## orthorhombic Ag2InBi3 intermetallic [Amm2, orthorhombic], (001) plane strained biaxially by +1.5%
r²SCAN results
volume: 26.9 Å³ per atom